First-principles data

We ran B3LYP-D4/C-PCM on the first transition state in the aqueous cleavage of the Si-N bond of SiF-NH at a corner of the cage Si4(NH)6, whose other corners bear H (a cluster model of silicon nitride) by HF2⁻ (3 further explicit waters, etchant at 1 mol/L, associative path; at this point: Si-F forms and H transfer) and found that its length of the Si–N bond to the leaving group is 1.729 Å, its imaginary-mode frequency νi (magnitude) is 145 1/cm, its incipient Si–F bond length is 2.313 Å and its angle between the forming bond and the leaving-group bond is 81 °.
We ran PBE0-D3(BJ) on the gas-phase reaction GaHMe2 → GaHMe + Me (remark: not checked against measurements) and found that its BDE_298 is 307.8 kJ mol⁻¹ and its reaction entropy ΔSr (298 K, 1 bar) is 154 J/(mol K).
When an O vacancy with added 2 F near the interface of amorphous HfO2 on monolayer WSe2 (2.0 Å into the amorphous HfO2 from interface 1) is calculated with r2SCAN+rVV10 (remark: one site in one model; not checked against measurements), the Eb relative to 2 free F atoms (positive if bound), at fixed charge q = 0 is 13.43 eV.
We ran r2SCAN+rVV10 on the reaction [C4H7O2]* + HfCl4 → Cl* + [C4H7O2]HfCl3 at a full inhibitor layer of butanoic acid (bound by nPrCOOH + OH* → C4H7O2* + H2O; 3.4 per nm²), less one molecule per cell, on amorphous SiO2 with 4.1 OH/nm² (simulation cell cross-section 1.45 nm²) (remark: an unconfirmed saddle; one patch of a glass that a learned potential made; the slab has a lower form) and found that its atoms-in-molecules (AIM) charge of the reacting Si atom at the transition state is 3.30 e, its atoms-in-molecules (AIM) charge of the reacting O atom at the transition state is -1.28 e, its atoms-in-molecules (AIM) charge of the reacting Hf atom at the transition state is 2.56 e and its atoms-in-molecules (AIM) charge of the reacting Cl atom at the transition state is -0.68 e.